Calculated properties

ZrHf2C3 in P-3m1 by LDA (remark: doubtful: it includes the strain energy of another functional's geometry) -> formation energy per atom -0.99 eV atom⁻¹